Calculated properties

| formula | symmetry | case | method | remark | result |
|---|---|---|---|---|---|
| Fr2NbSeBr5 | I4mm | (100) surface, 11.3 Å film | PBEsol | - | calculated minimum vertical band gap 1.307 eV |
| Ag3Hg | Pm-3m | substitutional Al impurity at the Hg site, 1 out of 8 | r2SCAN | - | lattice parameter along the a axis 4.172 angstrom; average bond length at the dopant site (12 nearest neighbors) 2.886 angstrom; per-atom volume change ΔV/V_0 -0.940 % |
| chalcopyrite AgGaSe2 | I-42d | Fe substituting for Ga, 25% Fe | PBEsol+U | - | net spin magnetic moment per cell 5 μB; maximum local spin moment 3.820 μB |
| (010)-oriented AlBaPd2 surface | Pmmn | thickness t = 10.4 Å | PBEsol | - | density of states within about 0.2 eV of the Fermi energy 0.531 states/eV per atom |
| In5Sn | R32 | (10-10) surface, 4.9 Å film | HSE06 | doubtful | density of states within about 0.2 eV of the Fermi energy 0.335 states/eV per atom |
| AgCa2Sn4Zn3 | C222 | substitutional Ge impurity at the Sn site (site 2 of 3), 1 out of 12 | SevenNet-l3i5 (machine-learned potential) | - | ΔE_sub 0.00 eV |
| FeRh4Si2 | R-3m | (10-11) surface, 3.5 Å film | PBEsol+DMFT | - | largest persistent d-electron local moment in the paramagnet 2.901 μB; maximum instantaneous local moment of a d shell 3.039 μB |
| CaIn2Ni | - | (001) slab, ≈8-Å-thick layer | PBEsol | - | lattice parameter along the a axis 4.275 angstrom; cell length b 10.34 angstrom; average distance from each atom to its closest neighbor 2.660 angstrom; thickness between the outermost atoms 6.547 angstrom |
| MoAl5 | P6322 | - | N12 | - | density of states within about 0.4 eV of the Fermi energy 0.207 states/eV per atom |
| C2CoLa | Cc | substitutional Mn impurity at the Co site, 1 out of 8 | r2SCAN | doubtful: the moment doesn't fit the electron count, so bands are partly filled on this k-mesh | net spin magnetic moment per cell 2.158 μB; maximum local spin moment 2.623 μB |
| MoPd5CuAg | Fmm2 | - | MACE-MPA-0 (machine-learned potential) | - | energy relative to the composition-weighted average of MoPd5Ag2 and MoPd5Cu2 in their I4/mmm forms 18.01 meV/atom |
| Nb3Co | Pm-3n | - | LDA | - | density of states within about 0.4 eV of the Fermi energy 1.070 states/eV per atom |
| Cu2SiSeTe2 | Cmc21 | - | r2SCAN | - | median energy of optical excitations 3.213 eV |
| YZr5Ti6Ir6 | Cm | middle pair | vdW-DF2 | - | density of states within about 0.4 eV of the Fermi energy 0.844 states/eV per atom |
| (101)-oriented BaCo2Si2 surface | I4/mmm | thickness t = 11.1 Å | r2SCAN | - | average distance from each atom to its closest neighbor 2.372 angstrom; height difference between the highest and lowest nuclei in the film 10.11 angstrom; separation of the closest pair of atoms 2.087 angstrom |
| CrAl | Pnma | Co substituting for Cr (next to 8 Al and 6 Cr), 1 in 16 | HSE06 | doubtful: the moment doesn't fit the electron count, so bands are partly filled on this k-mesh | calculated highest occupied to lowest unoccupied eigenvalue gap 0.000 eV; net spin magnetic moment per cell 6.5 μB; maximum local spin moment 3.251 μB |